HSE06 gives the complex formed by hydrogen at an interstitial site and beryllium replacing boron (Hᵢ–Be_B) in c-BN (charge -1, spin 1/2, about C3v symmetry, nucleus: B with 4 N at 1.54 to 1.59 Å and 1 H at 1.62 Å, 1.62 Å from the atom with the most spin, mean of 3 alike) (remark: this charge is never the stable one; in a test radical the isotropic part was over 25% off the all-electron value) a boron-11 hyperfine tensor eigenvalue closest to zero of -1.34 MHz, a ¹¹B principal hyperfine component A_2 (intermediate in magnitude) of -1.68 MHz, a largest-magnitude principal value of A(¹¹B) of 6.05 MHz and a core-polarization contribution to the ¹¹B isotropic hyperfine coupling constant of 1.24 MHz.
rev-vdW-DF2 predicts that a stack of two WSSe monolayers with opposing dipoles (Se-W-S/S-W-Se) in the AbA BcB arrangement (vertical pressure P_z = 2 GPa, site labels in bottom-up order, uppercase anions) (remark: not checked against measurements) has a VBM energy with the top-side vacuum level set to zero of -4.638 eV and an E_CBM w.r.t. the vacuum above the top surface of -3.702 eV.
harmonic transition-state theory on optB88-vdW//rev-vdW-DF2 gives the reaction Rh(C2H4)2(Cp)* → Rh(C2H4)(Cp)* + C2H4* on Rh(211) precovered with 11.2 H per nm² (1.78 nm² surface supercell) (remark: the same calculation in rev-vdW-DF2 missed its lab check on clean surfaces' barriers; may be too fast, as any rise to the separated fragments isn't counted; further bonds break past the saddle) a log10 of the reactive uptake coefficient at 300 °C, excluding site blocking by the layer of 0.0.
r2SCAN+rVV10//rev-vdW-DF2 predicts that the transfer of one hydrogen atom from CH₄* to the surface, leaving CH₃*, on CoAl(110) (Al/Co-terminated, 4.4 preadsorbed AlCl/nm²) (0.91 nm² surface supercell) (remark: not checked against measurements; the program warned about an electronic state; the slab's lower magnetic state isn't used) has a reaction energy E_rxn, non-interacting separate adsorbates of -0.51 eV.
PBEsol ΔSCF on HSE06 geometries predicts that a C atom (bonded to 3 Si at 1.77 to 1.79 Å; 2.1 Å from the defect's centre; 2.0 Å into the 4H-SiC from the interface) at a Si vacancy (charge -2; spin moment 2 μB; 3.8 Å into the 4H-SiC from the interface) in a stack of SiO2 on 4H-SiC(11-20) (remark: atoms' shifts narrowly missed their lab check; one small model of the interface; the mean of any spin-split line) has a ΔE_B(C 1s) relative to the same atom in the defect-free system of -2.49 eV.
binary-encounter-Bethe (BEB) theory on G0W0 levels//ωB97X-D3(BJ) gives gaseous GeMe3F (name: fluorotrimethylgermane) (remark: this method missed its lab check) a maximum total electron-impact ionization cross section of 13.7 Å².
PBEsol on HSE06 geometries predicts that the complex formed by gallium replacing aluminum and carbon replacing aluminum (Ga_Al–C_Al) in α-Al₂O₃ (charge +3, spin 1, about C1 symmetry, nucleus: O with 4 Al at 1.87 to 2.07 Å, 2.44 Å from the atom with the most spin) has a ¹⁷O A_iso of -7.06 MHz, a ¹⁷O anisotropic HFCC A_aniso (A∥ = A_iso + 2A_aniso) of -15.9 MHz and an atomic spin population (Voronoi partitioning) of 0.196 electrons.
r2SCAN+rVV10 predicts that a surface Zn atom (bonded to 3 F and O, and to O of the adsorbate; 1.3 Å below the adsorbate-free surface's top heavy atom) beside intact adsorbed acetic acid on fluorinated wurtzite ZnO(101̄0) with 11.9 F per nm² (surface coverage 0.75 nm⁻²) (remark: the surface is metastable, as it has a lower form) has a shortest Zn–F bond of 1.96 Å, a longest Zn–F bond length of 2.16 Å, a Zn-O bond distance of 2.06 Å and a Zn–O bond length to the adsorbate of 2.12 Å.